1. isolated Al⁰–Sb⁰ atom pair, collision: head-on, energy: CM frame, electronic state: lowest found: scalar-relativistic CCSD(T) (remark: not checked against measurements) distance of closest approach at 1000 eV 0.541 Å
2. SiH3CH3 adsorbed on Si-terminated PtSi(011) (axes b < a < c): optB88-vdW//rev-vdW-DF2 (remark: the same calculation in rev-vdW-DF2 missed its lab check) energy of adsorption (negative = exothermic) -0.38 eV, E_f [CH4(g)/SiH4(g)/H2(g) reference] -0.14 eV
3. In_6 cluster on the clean m-HfO2(-111) surface, no chemical reaction with the support: PBEsol (remark: the same calculation in r2SCAN+rVV10 missed its lab check; a larger cell may hold a lower, longer shape; the flat form isn't level) energy of the heaped or upright form less the flat-lying form 0.12 eV
4. a-SiO2 (4.1 OH/nm²), tetrakis(ethylmethylamido)hafnium adsorbed on a full inhibitor layer of bis(dimethylamino)dimethylsilane (bound by SiMe2(NMe2)2 + H* → SiC4H12N* + C2H7N; 2.1 per nm²), A = 1.45 nm², P = 10 Pa: transition-state theory on optB88-vdW//r2SCAN+rVV10 (remark: not checked against measurements; one patch of a glass that a learned potential made; the slab has a lower form; with estimated vibrations) log10 θeq of the intact molecule at 250 °C, neglecting reactions -6.6